Simulation summary

B2GP-PLYP-D3(BJ)//ωB97X-D3(BJ) run on gas-phase dissociative electron attachment e⁻ + ZnCl(acac) → Zn(acac)⁻ + Cl, acac: acetylacetonato (remark: not checked against measurements) finished: thermochemical threshold at 0 K = 3.22 eV
detailed balance with unit sticking on r2SCAN+rVV10//rev-vdW-DF2 run on H₂ bound to the Si-terminated (210) face of HfSi (unit cell with b < c < a) (remark: the same calculation in rev-vdW-DF2 missed its lab check on binding energies) finished: log10 k_des (s⁻¹) at 200 °C = 10.4, log10 k_des (s⁻¹) at 300 °C = 11.1, log10 k_des (s⁻¹) at 400 °C = 11.5
r2SCAN meta-GGA run on niobium carbide [Fm-3m, No. 225], point defect Cu_Nb (remark: not checked against measurements) finished: dissolution energy of Cu with elemental bulk Cu and Nb as reference states = 4.37 eV
ωB97M-V/SMD//B3LYP-D4 run on hydrolytic Si–N scission mediated by aqueous H₃PO₄ in a Si(NHSiH₃)₂F-NHSiH₃ cluster representing silicon nitride, associative attack at 1 molar etchant, with 3 more water molecules included explicitly (remark: this method missed its lab check; the change with temperature is unreliable; ωB97M-V's Si-N barriers are far below those from measured etch rates) finished: ΔG‡(80 °C, largest rise from reactants or any earlier minimum, incl. off-path) = 63.3 kJ mol⁻¹, log10 of the Eyring rate constant per bond (s⁻¹) at 80 °C and 1 M etchant = 3.5, ΔG‡(160 °C, largest rise from reactants or any earlier minimum, incl. off-path) = 71.0 kJ mol⁻¹, log10 of the Eyring rate constant per bond (s⁻¹) at 160 °C and 1 M etchant = 4.4
HSE06 hybrid DFT run on diamond cubic Si [Fd-3m], Al on Si's site next to B on Si's site, charge -1, spin 1/2, about C3v symmetry, nucleus: Si with 4 Si at 2.36 to 2.37 Å, 5.75 Å from the atom with the most spin, mean of 3 alike (remark: probably depends on the cell's size; the isotropic part lacks core polarization) finished: isotropic hyperfine constant a(²⁹Si) = -3.15 MHz, anisotropic ²⁹Si hyperfine constant b (A∥ = a + 2b) = -1.61 MHz
r2SCAN with HSE06 band edges run on Al₇InN₈ [Cm, No. 8], point defect Sn_Al, ordered alloy, Wyckoff position 2a, coordinated by 4 N at an average distance of 1.91 Å (remark: a further charge may be stable; this method missed its lab check) finished: maximum stable charge state = 1 e, lowest stable defect charge state = 0.00 e
transition-state theory on r2SCAN+rVV10 run on clean Si(001)-2x1, reaction PH3(g) → PH2* + H* (dissociative adsorption) at neighbouring atoms of two dimers in one row (bare Ge and bare Ge), 2.36 nm² supercell (remark: this method missed its lab check on barriers; a higher saddle may lie on the way; the adsorbed state is at another site; the path was followed in a higher electronic state) finished: common logarithm of the rate constant in s⁻¹ for the adsorbed reactant to cross the barrier at 400 °C = 5.3, common logarithm of the rate constant in s⁻¹ for the adsorbed reactant to cross the barrier at 600 °C = 6.9, common logarithm of the rate constant in s⁻¹ for the adsorbed reactant to cross the barrier at 800 °C = 8.0, common logarithm of the rate constant in s⁻¹ for the adsorbed reactant to cross the barrier at 1000 °C = 8.7
r2SCAN meta-GGA run on Sn_Ni at the (110) twin boundary of MnP-type NiSi, optimal segregation site, A = 0.68 nm² per solute atom finished: nearest Si neighbor distance of the Sn solute = 2.55 angstrom, nearest Ni neighbor distance of the Sn solute = 2.66 angstrom, Bader charge on the Sn solute atom = 0.38 e, site volume of the Sn solute from Voronoi tessellation = 14.6 Å³
scalar-relativistic MP2 run on isolated system of one neutral scandium atom and one neutral iridium atom, lowest electronic state obtained, classical binary collision, repulsive part of the potential only, energy in the centre-of-mass frame (remark: not checked against measurements; far from CCSD(T), as second order isn't enough) finished: diffusion cross-section Q⁽¹⁾ at E = 100 eV = 3.99 Å², diffusion cross-section Q⁽¹⁾ at E = 300 eV = 2.64 Å²
r2SCAN ΔSCF run on alpha-quartz silica, N_O–Sn_Si center, charge -1, atom: Sn with 1 N at 1.90 Å and 3 O at 1.95 to 1.97 Å, part of the defect (remark: such values missed their lab check, which had only other elements) finished: Sn 3d XPS chemical shift vs. Sn on the Si site (q = 0) = -2.13 eV, initial-state Sn 3d binding-energy shift with respect to the Sn_Si defect with charge 0 = -1.94 eV, final-state contribution to the Sn 3d core-level shift relative to Sn on the Si site in charge state 0 = -0.19 eV
r2SCAN+rVV10//rev-vdW-DF2 run on decomposition of chemisorbed or physisorbed CH₃C(NH)NH₂ to surface-bound CH₃C(N)NH₂ and H on Al/Co-terminated CoAl(110) (remark: the same calculation in rev-vdW-DF2 missed its lab check; the slab's lower magnetic state isn't used) finished: activation barrier relative to the adsorbed reactant = 0.60 eV, ETS − E(gas-phase reactant) = -1.53 eV
r2SCAN + a Boltzmann size-effect model run on B19 CdAu [Pmma, No. 51], monocrystalline, zero surface specularity, mean over crystallographic orientations (remark: not checked against measurements; its bulk resistivity comes from a calculation that missed its lab check) finished: thin-film resistivity at 295 K and 5 nm thickness = 16.4 uOhm cm, thin-film resistivity at 295 K and 10 nm thickness = 12.2 uOhm cm, thin-film resistivity at 295 K and 20 nm thickness = 9.91 uOhm cm, thin-film resistivity at 295 K and 50 nm thickness = 8.54 uOhm cm
ωB97X-D3(BJ) run on gaseous SnMe3(GeH3)⁻, doublet, anion of: (germyl)trimethyltin (remark: the ion is at best metastable) finished: length of the shortest bond between central Sn and ligand C = 2.186 angstrom, longest Sn–C distance from the central atom to a ligand = 2.247 angstrom, d(Sn–Ge) = 2.807 angstrom, C-Sn-C bond angle (min.) = 97 °, θ_max(C–Sn–C) = 100 °, smallest C–Sn–Ge bond angle = 98 °
HSE06 hybrid DFT run on wurtzite gallium nitride [P6₃mc, No. 186], Ge_Ga–V_Ga center, charge 0, spin 1, about C1 symmetry, nucleus: N with 3 Ga at 1.92 to 1.93 Å, 3.6 Å from the atom with the most spin finished: smallest-magnitude principal value of the ¹⁴N hyperfine tensor = -0.41 MHz, ¹⁴N HFC principal value Aii (second largest in magnitude) = -0.64 MHz, ¹⁴N HFC tensor principal value of greatest magnitude = 56.7 MHz, core spin-polarisation contribution to the ¹⁴N Fermi contact term = -19.5 MHz
ωB97M-V/C-PCM//B3LYP-D4 run on H₃PO₄-induced Si–O bond scission in Si(CH₃)(OH)₂–OSi(OH)₃ (low-k OSG cluster model) in water, associative attack at 1 molar etchant, with 3 more water molecules included explicitly (remark: this method missed its lab check) finished: ΔGRC relative to isolated reactants (T = 25 °C) = 22.5 kJ mol⁻¹, free energy ΔG of the reaction intermediate referenced to infinitely separated reactants (adduct, 25 °C) = 75.6 kJ mol⁻¹, ΔG_TS2 (Si-O breaking + H transfer, T = 25 °C, relative to the free reactants) = 89.0 kJ mol⁻¹, relative free energy of the product complex (PC) at 25 °C, with the sum of the isolated reactants set to zero = 15.4 kJ mol⁻¹
DD-PBE0 on r2SCAN geometries run on extra molybdenum atom in CH₂-bridged organosilicate glass (SiCOH) with a CH₂ bridge fraction of 0.25, mean over the most stable site of each cell (remark: not checked against measurements; the glass is a bond-switching model; this method may prefer other sites) finished: trap level Et − Ev (+1/0) = 5.08 eV